optPBE-vdW predicts that orthorhombic ordered Ti<sub>4</sub>Zn<sub>0.5</sub>Cd<sub>0.5</sub> (Cmmm, no. 65) has an electronic density of states near the Fermi level (within about 0.4 eV) of 1.268 states/eV per atom and an enthalpy of mixing ΔH<sub>mix</sub> from the I4/mmm end members Ti<sub>4</sub>Zn and Ti<sub>4</sub>Cd of 13.57 meV/atom. r2SCAN+rVV10 predicts that cubic InPtHfLi (F-43m, no. 216) has a theoretical band gap of 1.26 eV.